DFT results

According to HSE06 ΔSCF on r2SCAN+rVV10 geometries, a surface Zr atom (bonded to 6 O, and to O of the adsorbate; 1.3 Å below the adsorbate-free surface's top heavy atom) beside reacted SOCl2 (split into OS (on O and Zr), HCl (with H from the slab, on Zr) and Cl (on Zr)) on hydroxylated monoclinic ZrO2(-111), with 4.5 bridging OH per nm² (coverage 0.75 per nm²) (remark: its lab check passed, but had no case like this; its calibration, in a metal, may not carry over; other products may be lower; less sure for a transition metal in a compound) has a binding energy E_b of the zirconium 3d5/2 level with respect to the vacuum level of the surface without adsorbates (calibrated to one measured line) of 186.50 eV.